Simulation summary

With r2SCAN meta-GGA, we obtain for orthorhombic SrRu$_2$Te$_5$ [Cmcm, orthorhombic] a theoretical electronic band gap of 0.00 eV.